Computed values

r²SCAN gives hexagonal Ca3AgGa3Sn2 in P-62m, #189 an E_f of -0.51 eV atom⁻¹.